Computed values

Q: What does r2SCAN meta-GGA give for W2CuSn (space group F-43m)?
A: The formation energy per atom is 0.57 eV per atom.

Q: What does r2SCAN+U give for Ni2HfO5 (space group P21/c)?
A: The formation energy per atom is -1.91 eV per atom.

Q: What does r2SCAN meta-GGA give for praseodymium(III) hydride (space group P213)?
A: The formation energy per atom is -0.61 eV per atom.

Q: What does r2SCAN+rVV10 give for SiTeSe (space group P21/c)?
A: The formation energy per atom is -0.28 eV per atom.

Task: estimate the r2SCAN+U result for CuMoO3 (space group R-3c).
Answer: formation energy per atom -1.46 eV per atom

Q: What does r2SCAN+U+rVV10 give for FeSb3O6 (space group P63/mmc)?
A: The formation energy per atom is -1.22 eV per atom.

Task: estimate the r2SCAN meta-GGA result for Ru2FeSn (space group Fm-3m).
Answer: formation energy per atom -0.10 eV per atom

Task: estimate the optB86b-vdW result for W4Sb2Se11 (space group R3).
Answer: formation energy per atom -0.41 eV per atom

Task: estimate the HSE06 hybrid DFT result for LiLu(NO3)4 (space group I-4).
Answer: formation energy per atom -0.92 eV per atom

Task: estimate the r2SCAN meta-GGA result for VSi6C6HS2 (space group P3m1).
Answer: formation energy per atom -0.41 eV per atom

Task: estimate the r2SCAN meta-GGA result for YIrWO6 (space group P21/c) (spin-restricted).
Answer: formation energy per atom -2.32 eV per atom

Q: What does r2SCAN meta-GGA give for SrZr2O5 (space group P21/c)?
A: The formation energy per atom is -3.58 eV per atom.